First-principles data

1. Ga3InZn2O8 in R-3m: DFT (PBE) length of lattice vector a 6.046 Å, unit-cell edge length c 15.17 Å
2. In3NP2(11-20) surface in P3m1, 7.9 Å film: hybrid DFT (HSE06) calculated bandgap 1.46 eV
3. monoclinic lithium sulphate(001) surface, 7.9 Å film: DFT (PBE) ionization energy 7.08 eV
4. ZnBa3P2S(110) surface in P4/mmm, 9.9 Å film: DFT (PBE) conduction band minimum below the vacuum level 2.80 eV